Relaxed structures from a DFT study of a Ga vacancy near the interface of SiO2 on the polar faces of Al0.25Ga0.75N

They can include metastable forms and reference structures, such as a clean host or a free molecule. Learned potentials proposed many of the starting structures, and made any amorphous part.

A periodic cell (Al20Ga58H6N75O73Si33, charge +4, net moment 1 μB), relaxed in r2SCAN:
265
Lattice="11.4786 0 0 -0.4415 11.4701 0 0.8757 -0.6175 24.9292" pbc="T T T"
N 2.098 8.823 0.285
N 8.554 7.246 0.526
N 9.437 4.223 0.651
N 6.278 4.977 0.723
N 3.383 5.832 0.678
N 0.204 6.474 0.678
N 1.914 0.446 0.824
N 7.24 1.964 0.789
N 1.107 3.461 0.82
N 5.43 8.294 0.819
N 7.899 10.453 0.8
N 10.441 1.218 0.883
N 4.176 2.776 0.874
N 10.785 9.618 0.864
Ga 1.974 7.132 1.175
Ga 10.392 7.754 1.236
Al 1.119 10.071 1.239
Ga 11.203 4.75 1.308
Ga 8.078 5.459 1.257
Ga 7.436 8.628 1.349
Ga 3.531 1.124 1.424
Al 0.636 1.732 1.428
Ga 9.09 2.478 1.361
Ga 2.835 4.112 1.374
Al 5.074 6.259 1.37
Al 9.615 10.951 1.435
Ga 7.132 0.228 1.456
Ga 5.948 3.255 1.469
N 4.849 9.368 1.546
N 4.672 9.245 2.803
N 8.105 5.481 3.243
N 2.056 7.045 3.212
N 10.372 7.755 3.218
N 1.173 10.028 3.179
N 6.878 0.144 3.302
N 3.786 0.884 3.271
N 0.704 1.679 3.294
N 9.036 2.442 3.309
N 2.882 4.041 3.316
N 11.235 4.709 3.261
N 5.095 6.233 3.264
N 7.323 8.529 3.264
N 9.516 10.858 3.3
N 5.973 3.231 3.376
Ga 1.976 0.353 3.914
Ga 10.395 1.184 3.944
Ga 1.103 3.473 3.943
Ga 9.464 4.239 3.932
Al 6.402 4.988 3.928
Al 3.336 5.786 3.908
Ga 0.217 6.476 3.878
Ga 8.642 7.225 3.924
Al 5.648 7.905 3.882
Ga 10.808 9.542 3.879
Ga 4.681 11.122 3.886
Ga 7.295 1.959 3.998
Ga 4.194 2.736 3.967
Al 2.149 8.701 3.978
Ga 7.774 10.308 3.976
N 5.478 8.056 5.743
N 1.989 0.366 5.829
N 6.382 4.993 5.815
N 3.291 5.779 5.803
N 0.245 6.474 5.846
N 2.455 8.76 5.799
N 10.832 9.54 5.817
N 4.652 11.016 5.816
N 10.375 1.146 5.868
N 7.245 1.865 5.906
N 4.17 2.671 5.879
N 1.052 3.472 5.87
N 9.497 4.235 5.873
N 8.588 7.268 5.863
N 7.686 10.339 5.893
Al 4.203 9.27 6.45
Al 6.822 0.112 6.502
Ga 3.748 0.864 6.493
Ga 0.667 1.66 6.504
Ga 9.038 2.426 6.493
Ga 5.951 3.214 6.521
Ga 2.829 3.983 6.478
Al 11.236 4.718 6.476
Ga 8.136 5.482 6.543
Ga 5.064 6.26 6.52
Al 1.98 6.977 6.455
Ga 10.366 7.767 6.498
Ga 7.244 8.529 6.53
Ga 1.092 10.077 6.509
Ga 9.496 10.817 6.491
N 1.968 6.976 8.335
N 4.221 9.247 8.35
N 6.793 0.12 8.386
N 3.714 0.897 8.431
N 0.691 1.592 8.435
N 9.015 2.4 8.403
N 2.847 3.935 8.402
N 11.223 4.686 8.361
N 10.326 7.788 8.438
N 1.109 10.113 8.444
N 9.483 10.783 8.412
N 5.903 3.241 8.458
N 8.075 5.46 8.49
N 5.1 6.263 8.499
N 7.176 8.496 8.477
Ga 2.425 8.774 8.947
Ga 10.35 1.117 9.019
Al 4.152 2.688 8.963
Ga 9.453 4.183 9.05
Ga 0.163 6.477 8.992
Ga 7.698 10.3 9.039
Al 2 0.387 9.095
Ga 7.241 1.919 9.059
Ga 1.068 3.402 9.069
Ga 3.312 5.702 9.057
Ga 8.559 7.257 9.139
Ga 10.82 9.555 9.132
Ga 4.594 11.054 9.059
Al 6.352 4.966 9.158
Al 5.457 8.023 9.174
N 4.099 2.742 10.792
N 10.318 1.125 10.914
N 0.19 6.493 10.921
N 2.392 8.698 10.864
N 2.018 0.403 11.038
N 7.269 1.918 11.007
N 1.003 3.309 11.017
N 9.466 4.107 10.969
N 3.229 5.73 11.031
N 7.718 10.296 10.952
N 4.547 11.028 11.031
N 6.332 4.938 11.12
N 8.565 7.249 11.083
N 10.857 9.588 11.122
Al 1.913 6.973 11.241
N 5.364 8.079 11.163
Ga 6.806 0.111 11.56
Ga 3.83 1.017 11.576
Al 0.564 1.528 11.622
Al 9.034 2.365 11.607
Ga 5.831 3.083 11.607
Ga 11.231 4.68 11.571
Ga 9.452 10.835 11.607
Ga 2.776 3.906 11.657
Ga 8.159 5.428 11.678
Ga 7.229 8.549 11.724
Al 3.963 9.343 11.685
Ga 1.212 10.061 11.652
Ga 10.362 7.754 11.795
Ga 4.985 6.223 11.851
O 5.011 1.917 13.022
O 2.6 9.731 13.125
O 11.69 0.892 13.217
H 2.76 3.819 13.191
O 6.903 -0.086 13.329
O 9.318 2.115 13.292
O 11.345 5.072 13.33
H 10.543 7.839 13.314
O 8.677 5.122 13.392
O 7.487 8.892 13.499
O 4.91 5.988 13.666
O 9.04 11.009 13.777
Si 10.275 1.037 14.01
Si 7.444 10.384 14.098
Si 10.055 5.152 14.274
Si 5.107 2.199 14.648
O 3.141 7.615 14.605
Si 2.907 9.207 14.695
O 6.304 3.316 14.78
O 4.337 9.917 14.889
Si 4.035 6.297 14.997
O 3.623 2.655 15.101
O 9.979 6.501 15.191
O 10.098 3.946 15.329
O 2.911 5.152 15.293
O 5.476 0.932 15.555
O 10.576 1.387 15.551
O 6.821 10.437 15.613
O 1.075 3.173 15.778
O 1.787 9.5 15.826
Si 2.619 3.665 15.874
O 7.659 5.483 15.866
Si 5.246 10.837 15.86
Si 10.998 2.87 16.11
Si 7.021 3.974 16.091
Si 8.816 6.582 16.306
O 4.921 6.528 16.378
O 8.479 8.177 16.535
O 10.778 9.541 16.636
O 8.027 2.911 16.794
O 5.814 4.197 17.147
Si 0.837 9.331 17.148
Si 9.343 9.288 17.346
O 4.628 10.525 17.322
O 2.965 3.638 17.434
O 10.509 2.93 17.667
Si 5.459 5.681 17.695
O 8.538 10.671 17.692
O 9.339 6.087 17.759
O 0.96 7.88 17.903
Si 8.947 2.866 18.142
O 1.214 10.51 18.222
O 6.803 6.194 18.509
Si 3.015 4.499 18.783
O 4.28 5.518 18.78
Si 8.272 -0.046 18.936
O 1.691 5.433 18.901
Si 8.306 5.688 18.947
O 9.692 8.806 18.866
Si 4.695 10.988 18.867
O 6.712 -0.204 19.044
O 8.725 1.484 18.976
O 8.463 4.077 19.12
O 4.334 0.894 19.155
Si 1.275 6.96 19.227
Si 1.433 -0.451 19.755
O 4.213 9.745 19.812
O 3.19 3.355 19.911
O 2.531 7.656 19.973
O 1.943 1.048 20.076
O 10.879 10.893 20.12
Si 3.407 1.78 20.171
O 11.472 6.827 20.244
Si 9.761 9.742 20.179
O 8.791 6.419 20.311
O 8.289 10.553 20.371
Si 3.042 9.011 20.671
O 1.785 10.033 20.762
Si 10.095 7.048 21.036
O 9.911 8.651 21.331
O 6.061 0.018 21.621
O 4.145 1.762 21.628
Ga 6.918 10.374 22.014
O 3.49 8.64 22.198
Si 5.316 1.107 22.524
O 10.031 6.435 22.572
O 6.291 8.875 22.875
O 5.434 4.396 23.131
O 1.308 7.412 23.151
O 11.532 4.31 23.256
O 2.844 4.969 23.296
O 8.4 -0.502 23.367
O 6.386 2.009 23.358
O 10.273 1.956 23.374
O 8.791 4.138 23.365
O 1.756 1.021 23.506
Si 2.515 8.422 23.497
Ga 1.192 5.657 23.619
O 7.386 6.472 23.621
O 4.79 6.843 23.611
O 8.851 8.428 23.632
O 1.881 9.937 23.612
O 10.523 10.434 23.596
O 4.405 0.303 23.707
Ga 7.026 3.781 23.664
Si 8.992 6.832 23.729
Ga 11.462 0.696 23.806
Si 10.242 3.516 23.751
Si 4.308 5.284 23.789
Si 6.189 7.595 23.775
Si 2.839 -0.062 23.965
Si 9.045 9.967 23.955
H 8.078 1.288 24.691
H 2.002 2.811 24.723
H 5.182 2.139 24.783
H 11.629 9.079 24.768

A periodic cell (Al20Ga58H6N75O73Si33, net moment 1 μB), relaxed in r2SCAN:
265
Lattice="11.4786 0 0 -0.4415 11.4701 0 0.8757 -0.6175 24.9292" pbc="T T T"
N 2.003 8.735 0.296
N 4.715 11.364 0.449
N 8.508 7.176 0.49
N 9.404 4.16 0.692
N 3.303 5.707 0.745
N 0.156 6.442 0.703
N 1.885 0.39 0.835
N 6.236 4.881 0.766
N 5.482 7.886 0.774
N 7.792 10.324 0.837
N 10.378 1.133 0.94
N 7.247 1.91 0.876
N 1.043 3.389 0.857
N 10.752 9.563 0.857
N 4.133 2.692 0.962
Ga 10.281 7.704 1.232
Ga 3.721 0.851 1.326
Ga 11.157 4.694 1.339
Ga 8.025 5.417 1.253
Ga 1.935 6.999 1.268
Ga 7.183 8.513 1.327
Al 1.04 10.07 1.305
Ga 6.84 0.084 1.37
Ga 9.03 2.402 1.419
Ga 2.795 3.975 1.437
Al 5.035 6.201 1.405
Al 9.484 10.856 1.444
Al 0.602 1.648 1.45
Ga 5.917 3.163 1.504
N 10.295 7.715 3.22
N 1.122 9.976 3.206
N 6.799 0.083 3.312
N 3.738 0.845 3.29
N 0.649 1.633 3.319
N 11.186 4.683 3.289
N 8.05 5.444 3.254
N 5.027 6.197 3.316
N 1.988 7.009 3.258
N 7.199 8.482 3.289
N 9.459 10.793 3.319
N 8.995 2.402 3.363
N 5.925 3.191 3.422
N 2.821 3.992 3.374
N 4.146 9.217 3.574
Ga 1.965 0.321 3.896
Ga 10.344 1.12 3.938
Ga 9.407 4.21 3.933
Al 6.338 4.96 3.934
Al 3.283 5.744 3.923
Ga 0.177 6.473 3.88
Ga 8.54 7.214 3.906
Al 5.492 7.941 3.902
Al 2.358 8.738 3.923
Ga 10.788 9.494 3.872
Ga 7.681 10.263 3.939
Ga 7.233 1.873 3.979
Ga 4.136 2.654 3.954
Ga 1.045 3.428 3.952
Ga 4.608 11.057 3.956
N 1.955 0.335 5.838
N 6.346 4.961 5.833
N 3.247 5.752 5.828
N 5.449 8.007 5.822
N 2.405 8.73 5.847
N 10.792 9.509 5.821
N 10.338 1.108 5.874
N 7.212 1.832 5.916
N 4.129 2.644 5.895
N 1.009 3.438 5.886
N 9.46 4.21 5.883
N 0.204 6.444 5.858
N 8.548 7.239 5.865
N 7.642 10.307 5.896
N 4.62 11.018 5.922
Al 1.94 6.969 6.446
Al 6.791 0.087 6.51
Ga 3.712 0.842 6.502
Ga 0.632 1.619 6.487
Ga 9.001 2.395 6.468
Ga 5.916 3.178 6.502
Ga 2.794 3.954 6.466
Al 11.2 4.691 6.465
Ga 8.099 5.457 6.531
Ga 5.029 6.23 6.523
Ga 10.325 7.737 6.473
Ga 7.206 8.5 6.521
Al 4.163 9.247 6.457
Ga 1.065 10.032 6.481
Ga 9.451 10.778 6.464
N 1.944 6.954 8.343
N 6.781 0.104 8.403
N 0.667 1.574 8.431
N 8.995 2.38 8.388
N 2.825 3.914 8.402
N 11.2 4.665 8.351
N 10.298 7.769 8.422
N 4.196 9.228 8.377
N 1.083 10.094 8.442
N 9.459 10.764 8.402
N 3.686 0.883 8.453
N 5.882 3.221 8.456
N 8.053 5.44 8.486
N 5.076 6.239 8.517
N 7.156 8.477 8.485
Ga 2.398 8.755 8.93
Ga 10.327 1.099 8.991
Ga 7.226 1.907 9.04
Al 4.132 2.673 8.955
Ga 9.435 4.161 9.033
Ga 3.29 5.678 9.048
Ga 0.134 6.458 8.961
Ga 7.68 10.278 9.022
Ga 4.577 11.038 9.04
Al 1.973 0.368 9.071
Ga 1.047 3.388 9.052
Al 6.337 4.945 9.148
Ga 8.536 7.235 9.121
Ga 10.797 9.534 9.097
Al 5.439 8.004 9.162
N 4.099 2.727 10.79
N 10.315 1.116 10.895
N 9.448 4.099 10.944
N 0.169 6.485 10.885
N 2.377 8.683 10.865
N 7.711 10.287 10.939
N 2.006 0.389 11.02
N 7.269 1.913 10.99
N 1.005 3.305 10.999
N 3.216 5.717 11.032
N 4.546 11.021 11.029
N 6.329 4.928 11.108
N 8.555 7.24 11.062
N 10.846 9.575 11.097
Al 1.891 6.951 11.201
N 5.358 8.075 11.156
Ga 6.808 0.109 11.533
Ga 3.821 1.002 11.53
Ga 11.212 4.669 11.539
Al 0.564 1.536 11.583
Al 9.034 2.365 11.573
Ga 5.832 3.079 11.587
Ga 1.198 10.049 11.601
Ga 9.451 10.828 11.556
Ga 2.762 3.888 11.666
Ga 8.173 5.403 11.67
Ga 7.234 8.534 11.7
Al 3.959 9.334 11.662
Ga 4.987 6.212 11.809
Ga 10.348 7.737 11.763
O 5.07 1.956 13.032
O 2.663 9.764 13.107
O 11.718 0.946 13.2
H 2.808 3.78 13.184
O 6.949 -0.072 13.304
O 9.313 2.123 13.265
O 11.389 5.134 13.279
H 10.554 7.853 13.277
O 8.69 5.245 13.388
O 7.532 8.904 13.47
O 4.984 6.034 13.636
O 9.091 11.027 13.76
Si 10.299 1.072 13.979
Si 7.504 10.399 14.055
Si 10.079 5.232 14.2
Si 5.196 2.262 14.642
O 3.249 7.693 14.597
Si 2.987 9.278 14.674
O 6.371 3.406 14.762
O 4.384 10.033 14.904
Si 4.12 6.358 14.958
O 3.717 2.706 15.128
O 10.14 3.995 15.233
O 2.98 5.226 15.235
O 10.084 6.549 15.181
O 10.62 1.452 15.515
O 5.602 1.01 15.564
O 6.909 10.463 15.571
O 1.14 3.233 15.68
Si 2.677 3.74 15.808
O 1.86 9.548 15.8
O 7.729 5.59 15.883
Si 5.362 10.908 15.851
Si 11.055 2.951 16.023
Si 7.102 4.075 16.06
O 5.011 6.597 16.332
Si 8.923 6.667 16.284
O 8.605 8.264 16.511
O 10.878 9.669 16.608
O 8.114 3.012 16.743
O 5.893 4.275 17.126
Si 0.921 9.395 17.131
Si 9.441 9.398 17.333
O 4.859 10.563 17.338
O 2.976 3.761 17.374
O 10.607 3.068 17.587
O 8.585 10.751 17.618
Si 5.552 5.768 17.657
O 9.435 6.178 17.741
O 1.003 7.926 17.859
Si 9.048 2.972 18.081
O 1.388 10.536 18.207
O 6.882 6.28 18.483
Si 3.088 4.606 18.725
O 4.346 5.634 18.716
O 9.861 8.916 18.827
Si 5.347 -0.447 18.888
O 8.869 1.591 18.879
O 1.77 5.528 18.905
Si 8.393 5.784 18.921
Si 8.448 0.043 18.951
O 6.871 -0.046 19.146
O 4.45 0.894 19.094
O 8.548 4.171 19.069
Si 1.322 7.051 19.216
Si 1.65 -0.376 19.735
O 3.329 3.438 19.802
O 4.438 9.724 19.762
O 2.573 7.8 19.912
O 2.073 1.168 19.961
Si 3.552 1.861 20.062
O 11.538 6.878 20.239
Si 9.928 9.838 20.171
O 11.155 10.881 20.166
O 8.864 6.513 20.277
O 8.621 10.768 20.256
Si 3.236 9.079 20.638
O 2.114 10.236 20.758
Si 10.157 7.119 21.05
O 10.037 8.717 21.309
O 4.33 1.923 21.473
O 5.798 -0.206 22.027
O 3.586 8.582 22.153
O 10.065 6.442 22.548
Si 5.243 1.196 22.568
O 1.395 7.343 23.149
O 5.33 4.215 23.232
O 6.122 8.677 23.248
O 11.477 4.265 23.281
O 2.75 4.785 23.349
O 10.182 1.916 23.393
O 6.435 1.968 23.36
O 8.772 4.121 23.396
O 7.362 6.293 23.428
Si 2.576 8.388 23.414
Ga 6.094 10.431 23.432
O 8.285 -0.545 23.498
O 1.541 0.92 23.52
O 1.996 9.91 23.547
O 4.672 6.659 23.623
O 8.756 8.333 23.559
O 10.388 10.336 23.641
O 4.12 0.684 23.698
Ga 7 3.762 23.74
Ga 1.154 5.589 23.672
Si 8.93 6.74 23.681
Si 10.198 3.464 23.802
Ga 11.276 0.599 23.884
Si 4.207 5.121 23.869
Si 2.718 -0.038 23.996
Si 6.131 7.296 23.987
Si 8.9 9.852 23.991
H 8.09 1.265 24.779
H 1.948 2.759 24.76
H 11.568 9.045 24.765
H 5.104 2.109 24.877

A periodic cell (Al20Ga58H6N75O73Si33, charge +2, net moment 1 μB), relaxed in r2SCAN:
265
Lattice="11.4786 0 0 -0.4415 11.4701 0 0.8757 -0.6175 24.9292" pbc="T T T"
N 8.605 7.164 0.453
N 9.437 4.068 0.632
N 5.573 7.856 0.582
N 6.302 4.846 0.709
N 3.361 5.711 0.726
N 0.222 6.406 0.68
N 1.116 3.361 0.812
N 2.012 0.41 0.901
N 10.501 1.089 0.892
N 7.216 1.743 0.865
N 4.216 2.621 0.915
N 10.993 9.534 0.876
N 7.845 10.325 0.86
Ga 8.099 5.379 1.216
Ga 11.166 4.613 1.321
Al 5.128 6.214 1.337
Ga 10.373 7.709 1.257
Ga 7.241 8.485 1.287
N 4.471 10.761 1.251
Ga 9.053 2.287 1.364
Ga 2.891 3.892 1.419
Al 1.309 10.095 1.402
Al 9.612 10.811 1.425
Ga 3.798 0.854 1.506
Al 0.69 1.625 1.468
Ga 5.993 3.129 1.489
Ga 1.893 6.633 1.507
Ga 6.339 11.401 1.504
N 3.721 9.817 1.858
N 8.1 5.45 3.206
N 5.068 6.249 3.249
N 10.332 7.722 3.219
N 7.221 8.502 3.238
N 4.124 9.359 3.247
N 0.695 1.65 3.323
N 9.038 2.392 3.308
N 2.873 4.021 3.34
N 11.23 4.688 3.258
N 2.021 7.011 3.332
N 1.159 9.993 3.277
N 9.517 10.79 3.298
N 6.858 0.105 3.413
N 3.764 0.923 3.426
N 5.973 3.219 3.4
Al 5.487 8.024 3.828
Ga 10.384 1.122 3.944
Ga 9.441 4.197 3.917
Al 6.385 4.995 3.914
Ga 0.159 6.468 3.947
Ga 8.558 7.224 3.895
Ga 10.833 9.505 3.904
Ga 1.994 0.355 3.977
Ga 7.286 1.902 4.006
Ga 4.194 2.709 4.019
Ga 1.092 3.441 3.966
Al 3.363 5.747 3.957
Al 2.415 8.785 3.965
Ga 7.745 10.275 3.965
Ga 4.65 11.117 4.048
N 5.445 8.063 5.749
N 6.372 4.997 5.809
N 3.283 5.77 5.831
N 8.565 7.258 5.845
N 10.819 9.52 5.84
N 1.975 0.356 5.891
N 10.365 1.124 5.873
N 7.24 1.867 5.931
N 4.165 2.687 5.936
N 1.042 3.46 5.887
N 9.489 4.222 5.861
N 0.223 6.457 5.879
N 2.45 8.748 5.852
N 7.679 10.321 5.907
N 4.644 11.039 5.968
Al 6.826 0.111 6.535
Ga 3.737 0.875 6.546
Ga 0.65 1.643 6.525
Ga 9.031 2.412 6.492
Ga 5.953 3.22 6.535
Ga 2.819 3.98 6.508
Al 11.221 4.699 6.489
Ga 8.127 5.475 6.534
Ga 5.065 6.275 6.521
Al 1.97 6.988 6.463
Ga 10.334 7.758 6.503
Ga 7.215 8.519 6.518
Al 4.189 9.273 6.501
Ga 1.091 10.044 6.516
Ga 9.482 10.794 6.496
N 1.959 6.969 8.347
N 6.803 0.124 8.42
N 9.017 2.398 8.403
N 2.837 3.938 8.427
N 11.215 4.677 8.365
N 10.312 7.781 8.438
N 4.217 9.243 8.398
N 9.48 10.781 8.422
N 3.704 0.906 8.481
N 0.682 1.595 8.455
N 5.903 3.248 8.477
N 8.072 5.455 8.483
N 5.097 6.264 8.508
N 7.168 8.491 8.478
N 1.101 10.108 8.461
Ga 10.343 1.116 9.024
Al 4.148 2.698 8.979
Ga 0.151 6.471 8.987
Ga 2.415 8.768 8.95
Ga 7.697 10.292 9.041
Al 1.988 0.385 9.103
Ga 7.246 1.926 9.066
Ga 1.06 3.405 9.092
Ga 9.45 4.178 9.059
Ga 3.31 5.703 9.069
Ga 8.548 7.25 9.139
Ga 10.814 9.547 9.127
Ga 4.597 11.059 9.068
Al 6.354 4.972 9.168
Al 5.458 8.02 9.187
N 4.103 2.751 10.805
N 10.322 1.13 10.922
N 0.18 6.494 10.91
N 2.387 8.693 10.866
N 2.013 0.402 11.045
N 7.276 1.929 11.011
N 1.013 3.319 11.032
N 9.454 4.114 10.965
N 3.229 5.738 11.043
N 7.72 10.298 10.956
N 4.551 11.036 11.049
N 6.332 4.954 11.128
N 8.562 7.251 11.077
N 10.854 9.585 11.118
Al 1.902 6.967 11.225
N 5.368 8.086 11.173
Ga 6.815 0.122 11.553
Ga 3.827 1.025 11.55
Al 0.571 1.545 11.619
Al 9.04 2.381 11.602
Ga 5.838 3.1 11.598
Ga 11.217 4.681 11.574
Ga 1.205 10.056 11.629
Ga 9.458 10.839 11.582
Ga 2.773 3.911 11.691
Ga 8.179 5.417 11.698
Ga 7.242 8.545 11.72
Al 3.965 9.343 11.669
Ga 10.355 7.747 11.787
Ga 4.988 6.229 11.851
O 5.054 1.979 13.033
O 2.603 9.726 13.105
O 11.711 0.937 13.228
H 2.825 3.838 13.21
O 6.941 -0.067 13.323
O 9.316 2.129 13.293
O 11.369 5.132 13.319
H 10.55 7.855 13.302
O 8.67 5.232 13.419
O 7.527 8.905 13.492
O 4.926 6.063 13.681
O 9.077 11.028 13.793
Si 10.292 1.07 14.006
Si 7.49 10.399 14.076
Si 10.057 5.221 14.237
Si 5.165 2.29 14.638
O 3.198 7.695 14.707
Si 2.939 9.279 14.675
O 6.336 3.429 14.781
O 4.347 10.046 14.814
Si 4.085 6.359 15.026
O 3.685 2.703 15.143
O 10.042 6.542 15.217
O 10.118 3.995 15.286
O 2.964 5.215 15.339
O 5.603 1.034 15.53
O 10.606 1.442 15.546
O 6.853 10.45 15.586
O 1.117 3.23 15.747
O 1.801 9.609 15.78
Si 5.301 10.927 15.777
Si 2.658 3.716 15.872
O 7.691 5.555 15.928
Si 11.031 2.939 16.064
Si 7.067 4.043 16.1
Si 8.872 6.639 16.308
O 4.987 6.576 16.403
O 8.501 8.229 16.522
O 10.774 9.621 16.547
O 8.075 2.969 16.785
Si 0.824 9.413 17.067
O 5.866 4.237 17.18
O 4.65 10.643 17.228
Si 9.356 9.366 17.299
O 2.973 3.67 17.446
O 10.572 3.026 17.633
O 8.547 10.743 17.621
Si 5.515 5.724 17.714
O 9.39 6.173 17.777
O 0.95 7.947 17.803
Si 9.015 2.933 18.117
O 1.187 10.582 18.158
O 6.841 6.239 18.558
Si 5.188 -0.305 18.74
Si 3.035 4.566 18.766
O 4.312 5.567 18.782
O 9.764 8.893 18.808
O 6.744 0.006 18.942
Si 8.324 0.033 18.896
O 8.835 1.549 18.942
O 1.716 5.516 18.853
Si 8.362 5.746 18.953
O 4.349 1.043 19.063
O 8.525 4.135 19.107
Si 1.287 7.048 19.127
O 4.242 9.899 19.636
Si 1.414 -0.358 19.682
O 2.574 7.77 19.807
O 3.191 3.449 19.932
O 1.931 1.143 19.965
O 11.334 -0.499 20.105
Si 3.395 1.856 20.11
Si 9.759 9.824 20.133
O 11.538 6.947 20.207
O 8.864 6.463 20.319
O 8.324 10.622 20.259
Si 3.068 9.156 20.436
O 1.808 10.13 20.664
Si 10.158 7.137 21.013
O 9.927 8.73 21.291
O 6.069 0.007 21.591
O 4.089 1.73 21.581
O 3.629 8.817 21.926
Ga 6.633 10.218 22.271
Si 5.269 1.097 22.476
O 10.188 6.52 22.554
O 6.135 8.604 22.873
O 1.768 7.236 23.147
O 5.526 4.718 23.223
Si 3.122 8.055 23.221
O 10.572 1.821 23.32
O 6.241 2.114 23.274
O 8.831 3.862 23.289
O 11.507 4.289 23.255
O 2.825 4.681 23.345
O 7.501 6.284 23.276
O 1.825 0.088 23.35
O 7.834 10.845 23.431
O 4.487 0.18 23.638
Ga 1.23 5.544 23.638
O 8.683 8.347 23.584
Si 10.298 3.35 23.737
Ga 7.045 3.79 23.682
Si 9.036 6.775 23.662
O 4.394 6.96 23.682
O 10.422 10.243 23.692
Si 6.301 7.334 23.824
Ga 11.571 0.435 23.853
Si 4.199 5.22 23.886
Si 3.095 -0.46 24.121
Si 8.927 9.85 24.051
O 2.871 9.291 24.345
H 2.038 2.772 24.717
H 8.035 1.087 24.771
H 5.21 1.988 24.825
H 11.833 8.984 24.782
